DD-PBE0 on HSE06 geometries gives copper on the indium site in bixbyite In2O3 in Ia-3 (charge -1, spin 1/2, on the In site with 6 O at a mean 2.19 Å, about C2 symmetry) a net unpaired spin on all copper atoms combined of 0.75 electrons, a net unpaired spin on all indium atoms combined of 0.00 electrons and a net unpaired spin on all oxygen atoms combined of 0.25 electrons.

r²SCAN on HSE06 geometries predicts that a copper interstitial in baddeleyite-type HfO2 (charge 0, spin 1/2, about C1 symmetry) (remark: this charge is never the stable one) has a net unpaired spin on all copper atoms combined of 0.27 electrons, a net unpaired spin on all hafnium atoms combined of 0.37 electrons and a net unpaired spin on all oxygen atoms combined of 0.36 electrons.